[HSE06] an O vacancy with added H near the interface of amorphous SiO2 on amorphous InGaZnO4 (model 2), 5.7 Å into the amorphous SiO2 from interface 1 (remark: one site in one model; the passivant doesn't stay bonded at the defect; binding against interstitial H probably comes from the glass's unlike sites, not an attraction; its depth differs with its charge; not checked against measurements): H binding energy relative to interstitial H 5.0 Å into a-SiO2, positive if bound, EF at midgap of a-InGaZnO4 = 0.64 eV